Q: What does LAK on r²SCAN geometries give for an O atom (bonded to 1 In, 1 Ga and 1 Zn; 2.83 Å from the defect) at interstitial H (charge -1; as H on metal; nearest metals Ga at 1.6 Å, Ga at 2.1 Å, Zn at 3.3 Å, In at 3.3 Å and Ga at 3.3 Å) in amorphous InGaZnO4 (a-InGaZnO4) (remark: such values missed their lab check; a learned potential made the glass; usually not the lowest form at this charge)?
A: The ¹⁷O C_Q is 3.24 MHz.

Task: estimate the r²SCAN ΔSCF on r²SCAN+rVV10 geometries result for a C atom (in C10H25HfN2O; bonded to 3 H and N; C-N 1.45 Å) of the adsorbed product of the step O-Hf(NEtMe)3* + tBuOH → O-Hf(NEtMe)2(OtBu)* + HNEtMe (earlier: Hf(NEtMe)4 binds at O-H and loses NEtMe as HNEtMe) on α-cristobalite SiO2(101) with 4.9 Q³ silanols/nm² (adsorbate coverage of 0.61 per nm²) (remark: not checked against measurements; the product may have lower forms).
Answer: C 1s binding energy shift vs. C bound to 3 H and N in gaseous TEMAH 0.18 eV, C 1s binding energy shift excluding final-state screening, with respect to C bonded to 3 H and N in gas-phase TEMAHf 0.64 eV and contribution of final-state effects to the C 1s XPS shift relative to carbon bonded to 3 H and N in gaseous tetrakis(ethylmethylamido)hafnium -0.46 eV

Task: estimate the PBEsol result for tetragonal (P42/nmc) HfO2 (clamped to the polar phase's (101) plane at +2% biaxial strain, in its own lowest orientation) (remark: the same calculation in r2SCAN+rVV10 missed its lab check; the tetragonal cell is distorted, and is tetragonal only on average).
Answer: relative energy (polar Pca2_1 film = 0) 50.9 meV per formula unit

Q: What does harmonic transition-state theory on r²SCAN+rVV10//rev-vdW-DF2 give for the reaction acac* + CH3CH2OH* → Hacac* + CH3CH2O* on Ru(0001) (Hacac: acetylacetone (enol), acac: acetylacetonate) (remark: the same calculation in rev-vdW-DF2 missed its lab check on barriers)?
A: The common logarithm of the rate constant of the forward reaction in s⁻¹ per site, at 200 °C and unit coverages is 12.2, the common logarithm of the rate constant of the forward reaction in s⁻¹ per site, at 300 °C and unit coverages is 12.3, the common logarithm of the rate constant of the forward reaction in s⁻¹ per site, at 400 °C and unit coverages is 12.3 and the 300 °C reverse rate constant per site at unit coverages, log10(k/s⁻¹) is 11.3.

Q: What does r²SCAN+rVV10 give for the reaction H2S(g) → SH* + H* (dissociative adsorption) at the two atoms of one dimer (bare Si and bare Si) on clean Si(001)-(2×1) (surface supercell of 2.36 nm²)?
A: The d(S–Si) at the TS (bond formed) is 2.32 angstrom, the d(H–Si) at the TS (bond formed) is 2.07 angstrom, the TS bond length of the S–H bond that is cleaved is 1.52 angstrom and the lower bound on the magnitude of the imaginary frequency at the transition state is 531 cm^-1.